First-principles data

## Mg2PtCu (Fm-3m), spin-orbit: if heavy
Ziman's formula (on r2SCAN's electron-phonon coupling, with PBEsol's spin-orbit correction) results
rise of the phonon-limited resistivity with temperature at 300 K in r2SCAN, with any correction for spin-orbit coupling: 0.350 % per K

## rhombohedral La2SbTe (R-3m), spin-orbit: if heavy
Ziman's formula (on r2SCAN's electron-phonon coupling, with PBEsol's spin-orbit correction) results
rise of the phonon-limited resistivity with temperature at 300 K in r2SCAN, with any correction for spin-orbit coupling: 0.347 % per K

## orthorhombic TaRu2 (Pnma), spin-orbit: if heavy
Ziman's formula (on r2SCAN's electron-phonon coupling, with PBEsol's spin-orbit correction) results
rise of the phonon-limited resistivity with temperature at 300 K in r2SCAN, with any correction for spin-orbit coupling: 0.363 % per K

## Sc2HfB4O (R-3m), spin-orbit: if heavy
Ziman's formula (on r2SCAN's electron-phonon coupling, with PBEsol's spin-orbit correction) results
rise of the phonon-limited resistivity with temperature at 300 K in r2SCAN, with any correction for spin-orbit coupling: 0.511 % per K

## cubic Ac4InTe3 (Pm-3m)
Ziman's formula (on r2SCAN's electron-phonon coupling, with PBEsol's spin-orbit correction) results
rise of the phonon-limited resistivity with temperature at 300 K in r2SCAN, with any correction for spin-orbit coupling: 0.342 % per K

## cubic OsIrAl2 (Fm-3m), spin-orbit: if heavy
Ziman's formula (on r2SCAN's electron-phonon coupling, with PBEsol's spin-orbit correction) results
rise of the phonon-limited resistivity with temperature at 300 K in r2SCAN, with any correction for spin-orbit coupling: 0.378 % per K

## trigonal TaVC (P3m1), spin-orbit: if heavy
Ziman's formula (on r2SCAN's electron-phonon coupling, with PBEsol's spin-orbit correction) results
rise of the phonon-limited resistivity with temperature at 300 K in r2SCAN, with any correction for spin-orbit coupling: 0.424 % per K

## tetragonal Hf3Al7Si2 (I-4m2), spin-orbit: if heavy
Ziman's formula (on r2SCAN's electron-phonon coupling, with PBEsol's spin-orbit correction) results
rise of the phonon-limited resistivity with temperature at 300 K in r2SCAN, with any correction for spin-orbit coupling: 0.399 % per K

## orthorhombic Ta5W4B2 (Cmmm)
Ziman's formula (on r2SCAN's electron-phonon coupling, with PBEsol's spin-orbit correction) results
rise of the phonon-limited resistivity with temperature at 300 K in r2SCAN, with any correction for spin-orbit coupling: 0.385 % per K

## tetragonal La2ZnSb4 (P-4m2), spin-orbit: if heavy
Ziman's formula (on r2SCAN's electron-phonon coupling, with PBEsol's spin-orbit correction) results
rise of the phonon-limited resistivity with temperature at 300 K in r2SCAN, with any correction for spin-orbit coupling: 0.344 % per K

## tetragonal Y2Bi2Te (P4/nmm), spin-orbit: if heavy
Ziman's formula (on r2SCAN's electron-phonon coupling, with PBEsol's spin-orbit correction) results
rise of the phonon-limited resistivity with temperature at 300 K in r2SCAN, with any correction for spin-orbit coupling: 0.345 % per K

## tetragonal ScHfN2 (P4/mmm)
Ziman's formula (on r2SCAN's electron-phonon coupling, with PBEsol's spin-orbit correction) results
rise of the phonon-limited resistivity with temperature at 300 K in r2SCAN, with any correction for spin-orbit coupling: 0.471 % per K

## trigonal KBaCu2Sb2 (P-3m1), spin-orbit: if heavy
Ziman's formula (on r2SCAN's electron-phonon coupling, with PBEsol's spin-orbit correction) results
rise of the phonon-limited resistivity with temperature at 300 K in r2SCAN, with any correction for spin-orbit coupling: 0.354 % per K

## WRhPd (Imm2), spin-orbit: if heavy
Ziman's formula (on r2SCAN's electron-phonon coupling, with PBEsol's spin-orbit correction) results
rise of the phonon-limited resistivity with temperature at 300 K in r2SCAN, with any correction for spin-orbit coupling: 0.358 % per K

## rhombohedral Th2CN (R-3m), spin-orbit: if heavy
Ziman's formula (on r2SCAN's electron-phonon coupling, with PBEsol's spin-orbit correction) results
rise of the phonon-limited resistivity with temperature at 300 K in r2SCAN, with any correction for spin-orbit coupling: 0.408 % per K

## tetragonal TaSiAs (P4/nmm), spin-orbit: if heavy
Ziman's formula (on r2SCAN's electron-phonon coupling, with PBEsol's spin-orbit correction) results
rise of the phonon-limited resistivity with temperature at 300 K in r2SCAN, with any correction for spin-orbit coupling: 0.378 % per K

## orthorhombic HfZrSi2 (Amm2), spin-orbit: if heavy
Ziman's formula (on r2SCAN's electron-phonon coupling, with PBEsol's spin-orbit correction) results
rise of the phonon-limited resistivity with temperature at 300 K in r2SCAN, with any correction for spin-orbit coupling: 0.398 % per K

## rhombohedral LiMgTi2TaC2O3 (R3m), spin-orbit: if heavy
Ziman's formula (on r2SCAN's electron-phonon coupling, with PBEsol's spin-orbit correction) results
rise of the phonon-limited resistivity with temperature at 300 K in r2SCAN, with any correction for spin-orbit coupling: 0.437 % per K

## orthorhombic Zr4Mo3Re3Tc2 (Amm2)
Ziman's formula (on r2SCAN's electron-phonon coupling, with PBEsol's spin-orbit correction) results
rise of the phonon-limited resistivity with temperature at 300 K in r2SCAN, with any correction for spin-orbit coupling: 0.358 % per K

## rhombohedral Sc2HfB6 (R-3m), spin-orbit: if heavy
Ziman's formula (on r2SCAN's electron-phonon coupling, with PBEsol's spin-orbit correction) results
rise of the phonon-limited resistivity with temperature at 300 K in r2SCAN, with any correction for spin-orbit coupling: 0.543 % per K

## cubic PtBi3 (Im-3)
Ziman's formula (on r2SCAN's electron-phonon coupling, with PBEsol's spin-orbit correction) results
rise of the phonon-limited resistivity with temperature at 300 K in r2SCAN, with any correction for spin-orbit coupling: 0.340 % per K

## monoclinic HgIn2Te2 (P21/m)
Ziman's formula (on r2SCAN's electron-phonon coupling, with PBEsol's spin-orbit correction) results
rise of the phonon-limited resistivity with temperature at 300 K in r2SCAN, with any correction for spin-orbit coupling: 0.338 % per K

## cubic ScIrSb (F-43m), spin-orbit: if heavy
Ziman's formula (on r2SCAN's electron-phonon coupling, with PBEsol's spin-orbit correction) results
rise of the phonon-limited resistivity with temperature at 300 K in r2SCAN, with any correction for spin-orbit coupling: 0.358 % per K

## hexagonal MgTa3B8 (P6/mmm), spin-orbit: if heavy
Ziman's formula (on r2SCAN's electron-phonon coupling, with PBEsol's spin-orbit correction) results
rise of the phonon-limited resistivity with temperature at 300 K in r2SCAN, with any correction for spin-orbit coupling: 0.441 % per K

## tetragonal Zr2WN2 (I4/mmm), spin-orbit: if heavy
Ziman's formula (on r2SCAN's electron-phonon coupling, with PBEsol's spin-orbit correction) results
rise of the phonon-limited resistivity with temperature at 300 K in r2SCAN, with any correction for spin-orbit coupling: 0.422 % per K

## rhombohedral HfTi2B6 (R-3m), spin-orbit: if heavy
Ziman's formula (on r2SCAN's electron-phonon coupling, with PBEsol's spin-orbit correction) results
rise of the phonon-limited resistivity with temperature at 300 K in r2SCAN, with any correction for spin-orbit coupling: 0.523 % per K

## TaMoN (P4/nmm)
Ziman's formula (on r2SCAN's electron-phonon coupling, with PBEsol's spin-orbit correction) results
rise of the phonon-limited resistivity with temperature at 300 K in r2SCAN, with any correction for spin-orbit coupling: 0.387 % per K

## hexagonal Ti5Sn3O (P63/mcm), spin-orbit: if heavy
Ziman's formula (on r2SCAN's electron-phonon coupling, with PBEsol's spin-orbit correction) results
rise of the phonon-limited resistivity with temperature at 300 K in r2SCAN, with any correction for spin-orbit coupling: 0.378 % per K

## CsTi4Ge2Si2Te4 (C222)
Ziman's formula (on r2SCAN's electron-phonon coupling, with PBEsol's spin-orbit correction) results
rise of the phonon-limited resistivity with temperature at 300 K in r2SCAN, with any correction for spin-orbit coupling: 0.391 % per K

## CsZn2Bi2 (I4/mmm), spin-orbit: if heavy
Ziman's formula (on r2SCAN's electron-phonon coupling, with PBEsol's spin-orbit correction) results
rise of the phonon-limited resistivity with temperature at 300 K in r2SCAN, with any correction for spin-orbit coupling: 0.339 % per K

## tetragonal YThN2 (I41/amd), spin-orbit: if heavy
Ziman's formula (on r2SCAN's electron-phonon coupling, with PBEsol's spin-orbit correction) results
rise of the phonon-limited resistivity with temperature at 300 K in r2SCAN, with any correction for spin-orbit coupling: 0.433 % per K

## hexagonal InTe (indium(II) telluride) (P63/mmc), spin-orbit: if heavy
Ziman's formula (on r2SCAN's electron-phonon coupling, with PBEsol's spin-orbit correction) results
rise of the phonon-limited resistivity with temperature at 300 K in r2SCAN, with any correction for spin-orbit coupling: 0.341 % per K